With r²SCAN on r²SCAN+rVV10 geometries, we obtain for a surface Ru atom (bonded to H and 9 Ru; level with the adsorbate-free surface's top heavy atom; one of 6 alike) beside reacted SiH3(NiPr2) (split into C6H14NSi (on Ru) and 3 × H (on Ru)) on bare Ru(0001) slab (0.99 nm⁻² coverage) (remark: other products may be lower) a net Bader charge of the ruthenium atom in the ground state of 0.00 e and a Bader charge of Ru with the core hole (hole charge included) of -0.28 e.